DFT results

[optB88-vdW//rev-vdW-DF2] reaction Rh(CH2CHCH2)3(g) + 3/4 CH3CH2OH(g) → Rh(s) + 3 CH3CHCH2(g) + 3/4 CH2CO(g) (remark: this method missed its lab check, putting depositions too far uphill): electronic reaction energy = -0.36 eV, reaction free energy with each gas at 1 bar (200 °C) = -2.31 eV, reaction free energy with each gas at 1 bar (300 °C) = -2.68 eV, reaction free energy with each gas at 1 bar (400 °C) = -3.05 eV
[r²SCAN+rVV10//rev-vdW-DF2] conversion of MoBr4(g) + 2 H2(g) into elemental Mo(s) + 4 HBr(g) (remark: this method missed its lab check, putting depositions too far uphill): electronic reaction energy = 1.23 eV, reaction free energy with each gas at 1 bar (200 °C) = 0.58 eV, reaction free energy with each gas at 1 bar (300 °C) = 0.45 eV, reaction free energy with each gas at 1 bar (400 °C) = 0.33 eV
[r²SCAN+rVV10//rev-vdW-DF2] reaction Ti(N(CH3)2)3Cp(g) + Si2H6(g) → TiSi2(s) + 3 CH3NCH2(g) + 5/2 C2H4(g) + 2 H2(g) (remark: this method missed its lab check, putting depositions too far uphill): electronic reaction energy = 4.19 eV, reaction free energy with each gas at 1 bar (200 °C) = 0.08 eV, reaction free energy with each gas at 1 bar (300 °C) = -0.71 eV, reaction free energy with each gas at 1 bar (400 °C) = -1.50 eV
[RPBE//rev-vdW-DF2] reaction Ti(N(CH3)2)4(g) + 2 Al(CH3)2Cl(g) → TiAl(s) + Al(CH3)Cl2(g) + 1/2 HN(CH3)2(g) + 7/2 CH3NCH2(g) + 3 CH4(g) (remark: this method missed its lab check, putting depositions too far uphill): electronic reaction energy = 2.26 eV, reaction free energy with each gas at 1 bar (200 °C) = -1.06 eV, reaction free energy with each gas at 1 bar (300 °C) = -1.69 eV, reaction free energy with each gas at 1 bar (400 °C) = -2.31 eV
[RPBE//rev-vdW-DF2] reaction Ru(PF3)5(g) + 5/3 O3(g) → Ru(s) + 5 POF3(g) (remark: this method missed its lab check, putting depositions too far uphill): electronic reaction energy = -13.73 eV, reaction free energy with each gas at 1 bar (200 °C) = -15.21 eV, reaction free energy with each gas at 1 bar (300 °C) = -15.51 eV, reaction free energy with each gas at 1 bar (400 °C) = -15.79 eV
[optB88-vdW//rev-vdW-DF2] reaction Ta(N(CH3)2)5(g) + 3 Al(CH3)3(g) + 2 H2(g) → Al3Ta(s) + 5 CH3NCH2(g) + 9 CH4(g) (remark: this method missed its lab check, putting depositions too far uphill): electronic reaction energy = 0.46 eV, reaction free energy with each gas at 1 bar (200 °C) = -4.36 eV, reaction free energy with each gas at 1 bar (300 °C) = -5.34 eV, reaction free energy with each gas at 1 bar (400 °C) = -6.29 eV
[r²SCAN+rVV10//rev-vdW-DF2] reaction Co(acac)3(g) + AlI3(g) + 15/2 H2(g) → CoAl(s) + 6 CO(g) + 3/2 I2(g) + 9 CH4(g), acac: acetylacetonate (remark: this method missed its lab check, putting depositions too far uphill): electronic reaction energy = 2.65 eV, reaction free energy with each gas at 1 bar (200 °C) = -2.68 eV, reaction free energy with each gas at 1 bar (300 °C) = -3.85 eV, reaction free energy with each gas at 1 bar (400 °C) = -4.99 eV
[RPBE//rev-vdW-DF2] reaction Pt(MeCp)(CH3)3(g) + 1/2 Si2H6(g) → PtSi(s) + cyclo[C(CH2)CHCHCHCH](g) + 3/2 C2H4(g) + 7/2 H2(g) (remark: this method missed its lab check, putting depositions too far uphill): electronic reaction energy = -0.02 eV, reaction free energy with each gas at 1 bar (200 °C) = -3.15 eV, reaction free energy with each gas at 1 bar (300 °C) = -3.69 eV, reaction free energy with each gas at 1 bar (400 °C) = -4.23 eV
[r²SCAN+rVV10//rev-vdW-DF2] reaction Al(CH3CH(CH2)CH3)3(g) + Rh(CH2CHCH2)(CO)2(g) → RhAl(s) + 3 CH3C(CH2)CH3(g) + 1/2 CH3CHCH2(g) + 1/2 CH2CCH2(g) + 2 CO(g) + 3/2 H2(g) (remark: this method missed its lab check, putting depositions too far uphill): electronic reaction energy = 1.74 eV, reaction free energy with each gas at 1 bar (200 °C) = -2.59 eV, reaction free energy with each gas at 1 bar (300 °C) = -3.38 eV, reaction free energy with each gas at 1 bar (400 °C) = -4.16 eV
[optB88-vdW//rev-vdW-DF2] reaction 32 Mo(s) + Mo(acac)3(g) → 15 Mo2C(s) + 3 MoO2(s) + 21/2 H2(g), acac: acetylacetonate (remark: this method missed its lab check, putting depositions too far uphill): electronic reaction energy = -12.51 eV, reaction free energy with each gas at 1 bar (200 °C) = -19.76 eV, reaction free energy with each gas at 1 bar (300 °C) = -20.69 eV, reaction free energy with each gas at 1 bar (400 °C) = -21.67 eV
[r²SCAN+rVV10//rev-vdW-DF2] reaction RhH(PF3)4(g) + 1/2 Si2H6(g) → RhSi(s) + 4 PF3(g) + 2 H2(g) (remark: this method missed its lab check, putting depositions too far uphill): electronic reaction energy = 0.84 eV, reaction free energy with each gas at 1 bar (200 °C) = -2.46 eV, reaction free energy with each gas at 1 bar (300 °C) = -3.08 eV, reaction free energy with each gas at 1 bar (400 °C) = -3.69 eV
[RPBE//rev-vdW-DF2] reaction IrF6(g) + B2H6(g) → Ir(s) + 2 BF3(g) + 3 H2(g) (remark: this method missed its lab check, putting depositions too far uphill): electronic reaction energy = -11.62 eV, reaction free energy with each gas at 1 bar (200 °C) = -13.69 eV, reaction free energy with each gas at 1 bar (300 °C) = -14.06 eV, reaction free energy with each gas at 1 bar (400 °C) = -14.43 eV
[r²SCAN+rVV10//rev-vdW-DF2] the reaction Ni(Me-amd)2(g) + H2(g) → Ni(s) + 2 HMe-amd(g), HMe-amd: N,N'-dimethylacetamidine, Me-amd: N,N'-dimethylacetamidinate (remark: this method missed its lab check, putting depositions too far uphill): electronic reaction energy = -1.40 eV, reaction free energy with each gas at 1 bar (200 °C) = -1.32 eV, reaction free energy with each gas at 1 bar (300 °C) = -1.35 eV, reaction free energy with each gas at 1 bar (400 °C) = -1.37 eV
[rev-vdW-DF2] reaction 1/2 [NiCl2]2(g) + 5/6 Si3H8(g) → NiSi2(s) + 1/2 SiCl4(g) + 10/3 H2(g) (remark: this method missed its lab check, putting depositions too far uphill): electronic reaction energy = -4.04 eV, reaction free energy with each gas at 1 bar (200 °C) = -5.03 eV, reaction free energy with each gas at 1 bar (300 °C) = -5.21 eV, reaction free energy with each gas at 1 bar (400 °C) = -5.39 eV
[optB88-vdW//rev-vdW-DF2] the reaction NbH3Cp2(g) + 2 SiHCl3(g) + 11/6 H2(g) → NbSi2(s) + CpH(g) + 5/3 CH3CCH(g) + 6 HCl(g) (remark: this method missed its lab check, putting depositions too far uphill): electronic reaction energy = 6.53 eV, reaction free energy with each gas at 1 bar (200 °C) = 3.61 eV, reaction free energy with each gas at 1 bar (300 °C) = 3.00 eV, reaction free energy with each gas at 1 bar (400 °C) = 2.39 eV
[rev-vdW-DF2] reaction 1/2 [CoCl2]2(g) + HCHO(g) → Co(s) + CO(g) + 2 HCl(g) (remark: this method missed its lab check, putting depositions too far uphill): electronic reaction energy = -0.31 eV, reaction free energy with each gas at 1 bar (200 °C) = -1.26 eV, reaction free energy with each gas at 1 bar (300 °C) = -1.42 eV, reaction free energy with each gas at 1 bar (400 °C) = -1.59 eV
[r²SCAN+rVV10//rev-vdW-DF2] the reaction Ti(C6H6)2(g) + 3 AlH3(N(CH3)3)(g) → Al3Ti(s) + C6H6(g) + 3 N(CH3)3(g) + 9/4 C2H4(g) + 3/2 CH4(g) (remark: this method missed its lab check, putting depositions too far uphill): electronic reaction energy = -2.82 eV, reaction free energy with each gas at 1 bar (200 °C) = -4.87 eV, reaction free energy with each gas at 1 bar (300 °C) = -5.40 eV, reaction free energy with each gas at 1 bar (400 °C) = -5.92 eV
[r²SCAN+rVV10//rev-vdW-DF2] the reaction WBr5(g) + 9/2 SiH4(g) → WSi2(s) + 5/2 SiBr2(g) + 9 H2(g) (remark: this method missed its lab check, putting depositions too far uphill): electronic reaction energy = -0.22 eV, reaction free energy with each gas at 1 bar (200 °C) = -3.94 eV, reaction free energy with each gas at 1 bar (300 °C) = -4.64 eV, reaction free energy with each gas at 1 bar (400 °C) = -5.36 eV
[rev-vdW-DF2] the reaction Ni(iPr-dad)2(g) + 1/3 Si3H8(g) → NiSi(s) + 10/3 CH3CHCH2(g) + 2 CH3CN(g) + 2 HCN(g) + 10/3 H2(g), iPr-dad: 1,4-diisopropyl-1,4-diazabutadiene (remark: this method missed its lab check, putting depositions too far uphill): electronic reaction energy = 5.66 eV, reaction free energy with each gas at 1 bar (200 °C) = -2.53 eV, reaction free energy with each gas at 1 bar (300 °C) = -4.02 eV, reaction free energy with each gas at 1 bar (400 °C) = -5.50 eV
[rev-vdW-DF2] the reaction 2 NiCp2(g) + SiH4(g) → Ni2Si(s) + 4 CpH(g) (remark: this method missed its lab check, putting depositions too far uphill): electronic reaction energy = -3.65 eV, reaction free energy with each gas at 1 bar (200 °C) = -4.15 eV, reaction free energy with each gas at 1 bar (300 °C) = -4.30 eV, reaction free energy with each gas at 1 bar (400 °C) = -4.44 eV
[rev-vdW-DF2] reaction Mo((CH3)3CN)2(N(CH3)2)2(g) + 4 SiH3Cl(g) → MoSi2(s) + 2 CH3C(CH2)CH3(g) + 2 CH3NCH2(g) + 2 SiCl2(g) + 8 H2(g) + N2(g) (remark: this method missed its lab check, putting depositions too far uphill): electronic reaction energy = 4.78 eV, reaction free energy with each gas at 1 bar (200 °C) = -2.61 eV, reaction free energy with each gas at 1 bar (300 °C) = -3.93 eV, reaction free energy with each gas at 1 bar (400 °C) = -5.26 eV
[rev-vdW-DF2] reaction 3 NiCp2(g) + 2 SiCl4(g) + 7 H2(g) → Ni3Si2(s) + 6 CpH(g) + 8 HCl(g) (remark: this method missed its lab check, putting depositions too far uphill): electronic reaction energy = 0.59 eV, reaction free energy with each gas at 1 bar (200 °C) = -0.98 eV, reaction free energy with each gas at 1 bar (300 °C) = -1.40 eV, reaction free energy with each gas at 1 bar (400 °C) = -1.79 eV
[optB88-vdW//rev-vdW-DF2] reaction 1/2 [CoCl2]2(g) + 3 SiH3CH3(g) → CoSi2(s) + SiCl2(g) + 3 H2(g) + 3 CH4(g) (remark: this method missed its lab check, putting depositions too far uphill): electronic reaction energy = -2.98 eV, reaction free energy with each gas at 1 bar (200 °C) = -4.57 eV, reaction free energy with each gas at 1 bar (300 °C) = -4.90 eV, reaction free energy with each gas at 1 bar (400 °C) = -5.23 eV
[rev-vdW-DF2] reaction 1.321 NbSi2(s) + NbBr5(g) → 0.4643 Nb5Si3(s) + 5/4 SiBr4(g) (remark: this method missed its lab check, putting depositions too far uphill): electronic reaction energy = -0.17 eV, reaction free energy with each gas at 1 bar (200 °C) = -0.28 eV, reaction free energy with each gas at 1 bar (300 °C) = -0.30 eV, reaction free energy with each gas at 1 bar (400 °C) = -0.32 eV
[RPBE//rev-vdW-DF2] reaction Ni(EtCp)2(g) + 6 Al(CH3)2Cl(g) → NiAl3(s) + 3 Al(CH3)Cl2(g) + 23/7 cyclo[C(CHCH3)CHCHCHCH](g) + 131/14 H2(g) (remark: this method missed its lab check, putting depositions too far uphill): electronic reaction energy = 5.32 eV, reaction free energy with each gas at 1 bar (200 °C) = -0.12 eV, reaction free energy with each gas at 1 bar (300 °C) = -0.94 eV, reaction free energy with each gas at 1 bar (400 °C) = -1.77 eV
[RPBE//rev-vdW-DF2] reaction Sc(acac)3(g) + 6 Al(CH3)3(g) → Al3Sc(s) + 3 Al(acac)(CH3)2(g) + 4 CH3CCH(g) + 10 H2(g), acac: acetylacetonate (remark: this method missed its lab check, putting depositions too far uphill): electronic reaction energy = 9.81 eV, reaction free energy with each gas at 1 bar (200 °C) = 3.42 eV, reaction free energy with each gas at 1 bar (300 °C) = 2.42 eV, reaction free energy with each gas at 1 bar (400 °C) = 1.40 eV
[RPBE//rev-vdW-DF2] reaction 20 CuAl2(s) + [Al(N(CH3)2)3]2(g) → 4 Al4C3(s) + 20 CuAl(s) + 6 AlN(s) + 18 H2(g) (remark: this method missed its lab check, putting depositions too far uphill): electronic reaction energy = -7.73 eV, reaction free energy with each gas at 1 bar (200 °C) = -19.67 eV, reaction free energy with each gas at 1 bar (300 °C) = -21.30 eV, reaction free energy with each gas at 1 bar (400 °C) = -22.96 eV
[r²SCAN+rVV10//rev-vdW-DF2] reaction RuH2(PF3)4(g) + SiH3N(CH3)2(g) → RuSi(s) + 4 PF3(g) + CH3NCH2(g) + 3 H2(g) (remark: this method missed its lab check, putting depositions too far uphill): electronic reaction energy = 3.32 eV, reaction free energy with each gas at 1 bar (200 °C) = -1.22 eV, reaction free energy with each gas at 1 bar (300 °C) = -2.05 eV, reaction free energy with each gas at 1 bar (400 °C) = -2.88 eV
[rev-vdW-DF2] the reaction 7/3 AlH3(N(CH3)3)(g) + 1/4 [CuCl]4(g) → CuAl2(s) + 1/3 AlCl3(g) + 7/3 N(CH3)3(g) + 7/2 H2(g) (remark: this method missed its lab check, putting depositions too far uphill): electronic reaction energy = -1.59 eV, reaction free energy with each gas at 1 bar (200 °C) = -3.70 eV, reaction free energy with each gas at 1 bar (300 °C) = -4.11 eV, reaction free energy with each gas at 1 bar (400 °C) = -4.52 eV
[RPBE//rev-vdW-DF2] reaction 3 MoBr4(g) + 7/2 SiH2I2(g) → Mo3Si(s) + 5/2 SiBr2(g) + 7 HBr(g) + 7 I(g) (remark: this method missed its lab check, putting depositions too far uphill): electronic reaction energy = 13.08 eV, reaction free energy with each gas at 1 bar (200 °C) = 7.60 eV, reaction free energy with each gas at 1 bar (300 °C) = 6.50 eV, reaction free energy with each gas at 1 bar (400 °C) = 5.42 eV